DFT results

Formula & Case & Method & Remark & Reactive adsorption energy relative to the gas-phase molecule (negative = exothermic) [eV] \\
\hline
CF2 on non-crystalline SiO2 with 2.1 O–SiMe3 and 2.1 OH per nm² & coverage 0.69 per nm², reacted: CHF2 (with H from the surface, on C) & ωB97M-V//r2SCAN+rVV10 & not checked against measurements; one small patch, and a learned potential made the glass; the surface is metastable, as it has a lower form; other products may be lower & -2.69 \\
ClF3 adsorbed on Si(111)-(1×1)-H with monolayer H termination of the top Si atoms & coverage 0.87 per nm², reacted: split into FCl (unbound) and 2 × F (on Si), 2 Cl-F bonds opened & ωB97M-V//r2SCAN+rVV10 & not checked against measurements; other products may be lower & -6.54 \\
SiH2 on an a-HfO2 surface with an OH density of 6.7 nm⁻² & coverage 0.84 per nm², reacted: SiOH3 (with OH from the surface, on O) & r2SCAN+rVV10 & not checked against measurements; one small patch, and a learned potential made the glass; other products may be lower & -1.08 \\